According to DFT (PBEsol), monoclinic GaIn2Ag3O6 [#12] has a speed of sound (shear waves, polycrystal) of 2.247 km/s and a Debye characteristic temperature from elastic data of 315.5 K.
According to HSE06 hybrid DFT, orthorhombic Fe2RuCoSr2Si4 [#21] has a mean density of states in a window of roughly ±0.2 eV centred on EF of 0.337 states/eV per atom.
According to OFR2, orthorhombic BeB2C2 [#58] has an E_f of 0.01 eV atom⁻¹.
According to HSE12, cubic Sc3LaS4 [#221] ((001) biaxial strain, ε = +1.5%) (remark: without LO-TO splitting) has an ω_max(Γ) of 396 cm^-1.